rev-vdW-DF2 predicts that Zr substituting for one Ti atom at a depth of 3.8 Å in Si/Ti-terminated Ti5Si3(0001) has a height of Zr above the clean surface's top atoms of -3.80 Å, a displacement of Zr from the lattice site of 0.05 Å, a distance from Zr to the nearest Ti of 2.63 Å, a distance from Zr to the nearest Si of 2.68 Å, a Bader charge of Zr of 0.95 e and a largest displacement of a host atom of 0.12 Å.